Computed values

HfPtTe4 [P1]
functional: PET-OMAD-S (machine-learned potential)
remark: doubtful: it includes the strain energy of another functional's geometry
ΔHf: -0.51 eV atom⁻¹

Br4Cl2K2Se [I4/m]
functional: WC
remark: doubtful: it includes the strain energy of another functional's geometry
ΔHf: -1.14 eV atom⁻¹

Ag2SnBiTe4 [Imma], Imma order with 62% unlike pairs
functional: PBEsol
ΔHf: -0.10 eV atom⁻¹

Cd5Zn2Se7 [R3m]
functional: r2SCAN
ΔHf: -0.76 eV atom⁻¹

Pd2Sn [Cmc21]
functional: optB88-vdW
remark: doubtful: it includes the strain energy of another functional's geometry
ΔHf: -0.47 eV atom⁻¹

Nb6Ni7 [R-3m]
functional: PET-OMat-S (machine-learned potential)
ΔHf: -0.22 eV atom⁻¹

AlCoFe [I4mm]
functional: MACE-MPA-0 (machine-learned potential)
ΔHf: -0.28 eV atom⁻¹

AgCu3In5 [I-4m2]
functional: PET-OMAD-S (machine-learned potential)
ΔHf: 0.02 eV atom⁻¹

InN2Zr3 [P63/mmc]
functional: PBEsol
ΔHf: -1.46 eV atom⁻¹

LuInCu2Te4 [P2/m]
functional: PET-OMat-S (machine-learned potential)
ΔHf: -0.45 eV atom⁻¹

NbS3Te3Zr2 [P3m1]
functional: r2SCAN+D3(BJ)
ΔHf: -1.21 eV atom⁻¹

Ag4Ga3MgSr2 [P-4m2]
functional: PBEsol
ΔHf: -0.32 eV atom⁻¹